First-principles data

Si(111), with one H on each top Si atom, gain peak (mostly the antisymmetric deformation of CH3 bonded to Si) in the infrared difference spectrum (after less before, reacting groups only, field normal to the surface, 20 cm-1 line width) of the step Si-H* + SiMe3(NMe2) → Si-SiMe3* + HNMe2, 1.2 nm² cell by r2SCAN+rVV10 (remark: not checked against measurements; this method's intensities are noisy on Si and Ge, and weak ones by twofold or more; the product may have lower forms) → infrared intensity gained (per cell, as that of one line of the same height) 3.3 km/mol
amorphous SiO2 with 4.1 OH/nm², gain peak (mostly the O-H stretch of hydrogen-bonded OH bonded to Si) in the infrared difference spectrum (after less before, reacting groups only, field normal to the surface, 20 cm-1 line width) of the step O-H* + O-SiCl3* → (O)2SiCl2* + HCl (earlier: SiCl4 binds at O-H and loses Cl as HCl), in-plane cell area of 1.5 nm² by r2SCAN+rVV10 (remark: not checked against measurements; one small patch, and a learned potential made the glass; the product may have lower forms) → infrared intensity gained (per cell, as that of one line of the same height) 4.5 km/mol
otherwise hydrogen-terminated Ge(110) surface, gain peak (mostly the Ge-H stretch of GeH bonded to three Ge) in the infrared difference spectrum (after less before, reacting groups only, field normal to the surface, 20 cm-1 line width) of the step SiH3* → SiH* + H2(g) (at two bonded surface atoms (Ge-SiH3 and Ge-H)), in-plane cell area of 1.4 nm² by r2SCAN+rVV10 (remark: not checked against measurements; this method's intensities are noisy on Si and Ge, and weak ones by twofold or more; the product may have lower forms) → infrared intensity gained (per cell, as that of one line of the same height) 11 km/mol
β-Si3N4(0001) with 6.0 NH2/nm² and 6.0 NH/nm², gain peak (mostly the N-H stretch of weakly hydrogen-bonded NH bonded to two Si) in the infrared difference spectrum (after less before, reacting groups only, field normal to the surface, 20 cm-1 line width) of the step N-H* + SiH2I2 → N-SiH2I* + HI, in-plane cell area of 1.5 nm² by r2SCAN+rVV10 (remark: not checked against measurements; the product may have lower forms) → infrared intensity gained (per cell, as that of one line of the same height) 14 km/mol
hydroxylated α-Al2O3(0001), with 15.3 bridging OH per nm², gain peak (mostly the symmetric C-H stretch of CH3 bonded to Si) in the infrared difference spectrum (after less before, reacting groups only, field normal to the surface, 20 cm-1 line width) of the step O-H* + SiMe3Cl → O-SiMe3* + HCl, 1.4 nm² cell by r2SCAN+rVV10 (remark: not checked against measurements; the product may have lower forms) → infrared intensity gained (per cell, as that of one line of the same height) 8.4 km/mol
hydroxylated m-HfO2(-111) with 2.3 terminal and 2.3 bridging OH groups per nm², gain peak (mostly the O-H stretch of hydrogen-bonded OH bonded to two Hf) in the infrared difference spectrum (after less before, reacting groups only, field normal to the surface, 20 cm-1 line width) of the step O-H* + HfBr4 → O-HfBr3* + HBr, in-plane cell area of 1.3 nm² by r2SCAN+rVV10 (remark: not checked against measurements; the product may have lower forms) → infrared intensity gained (per cell, as that of one line of the same height) 25 km/mol